Simulation summary

Formula & Space group & Case & Method & Result \\
\hline
hexagonal Fe$_3$GaGe$_2$ & #191 & j: 0.4, double counting: fixed, bands: pbesol, kelvin: 600 & PBEsol+DMFT at 600 K with J = 0.4 eV and a fixed double counting & proportion of states on the magnetic ions at the poorer edge of the DMFT band gap, defined as 0 if the gap is absent or set by a broad band 0.00 % \\
A15 SbV$_3$ & - & - & PBEsol+DMFT at 600 K with a fixed double counting & proportion of states on the magnetic ions at the poorer edge of the DMFT band gap, defined as 0 if the gap is absent or set by a broad band 0.00 % \\
Re3Fe & Pm-3m & - & r2SCAN+DMFT at 600 K with a fixed double counting & proportion of states on the magnetic ions at the poorer edge of the DMFT band gap, defined as 0 if the gap is absent or set by a broad band 0.00 % \\
tetragonal Cu$_5$MgO$_8$ & #119 & - & PBEsol+DMFT at 600 K & proportion of states on the magnetic ions at the poorer edge of the DMFT band gap, defined as 0 if the gap is absent or set by a broad band 26 % \\
tetragonal Fe$_4$Pt & #87 & - & PBEsol+DMFT at 600 K with a fixed double counting & proportion of states on the magnetic ions at the poorer edge of the DMFT band gap, defined as 0 if the gap is absent or set by a broad band 0.00 %; mean persistent Fe moment (DMFT) 2.24 μ_B \\
Bi2MnTe4 & R-3m & double counting: following, bands: pbesol, kelvin: 600 & PBEsol+DMFT at 600 K with no U on the anions & proportion of states on the magnetic ions at the poorer edge of the DMFT band gap, defined as 0 if the gap is absent or set by a broad band 1 % \\
tetragonal N$_4$Ti$_4$V & #87 & - & PBEsol+DMFT at 600 K & proportion of states on the magnetic ions at the poorer edge of the DMFT band gap, defined as 0 if the gap is absent or set by a broad band 0.00 % \\
tetragonal GaNi$_6$Sn & #123 & double counting: following, bands: r2scan, kelvin: 600 & r2SCAN+DMFT at 600 K & proportion of states on the magnetic ions at the poorer edge of the DMFT band gap, defined as 0 if the gap is absent or set by a broad band 0.00 % \\
pyrochlore Lu$_2$O$_7$V$_2$ & - & - & PBEsol+DMFT at 600 K & proportion of states on the magnetic ions at the poorer edge of the DMFT band gap, defined as 0 if the gap is absent or set by a broad band 85 % \\
orthorhombic As$_3$Co$_2$Mn$_3$Ru & #38 & - & PBEsol+DMFT at 600 K with a fixed double counting & proportion of states on the magnetic ions at the poorer edge of the DMFT band gap, defined as 0 if the gap is absent or set by a broad band 0.00 %; mean persistent Mn moment (DMFT) 3.37 μ_B \\
Y2Ru & I4/mcm & - & r2SCAN+DMFT at 600 K with a fixed double counting & proportion of states on the magnetic ions at the poorer edge of the DMFT band gap, defined as 0 if the gap is absent or set by a broad band 0.00 % \\
rhombohedral CoNi & #166 & - & PBEsol+DMFT at 600 K with a fixed double counting & proportion of states on the magnetic ions at the poorer edge of the DMFT band gap, defined as 0 if the gap is absent or set by a broad band 0.00 %; mean persistent Co moment (DMFT) 0.89 μ_B \\
tetragonal B$_2$CoMn$_2$ & #127 & double counting: fixed, bands: r2scan, kelvin: 600 & r2SCAN+DMFT at 600 K with a fixed double counting & proportion of states on the magnetic ions at the poorer edge of the DMFT band gap, defined as 0 if the gap is absent or set by a broad band 0.00 % \\
hexagonal CoGaHf & #189 & - & r2SCAN+DMFT at 600 K with a fixed double counting & proportion of states on the magnetic ions at the poorer edge of the DMFT band gap, defined as 0 if the gap is absent or set by a broad band 0.00 % \\
orthorhombic B$_3$Mn$_2$ & #63 & u: 6.0, j: 0.5, double counting: fixed, bands: r2scan, kelvin: 600 & r2SCAN+DMFT at 600 K with U = 6 eV, J = 0.5 eV and a fixed double counting & proportion of states on the magnetic ions at the poorer edge of the DMFT band gap, defined as 0 if the gap is absent or set by a broad band 0.00 % \\
tetragonal C$_3$Cr$_2$Nb$_2$ & #123 & double counting: fixed, bands: pbesol, kelvin: 600 & PBEsol+DMFT at 600 K with a fixed double counting & proportion of states on the magnetic ions at the poorer edge of the DMFT band gap, defined as 0 if the gap is absent or set by a broad band 0.00 % \\